Computed values

At the HSE06 hybrid DFT level, a vacant F site in monoclinic Y(CN2)F (No. 11) shows a (+1/0) donor level above the valence band of 3.91 eV, a (+1/0) donor level below the conduction band of 0.65 eV, a (0/−1) acceptor level above the valence band of 4.10 eV and a (0/−1) acceptor level below the conduction band of 0.46 eV.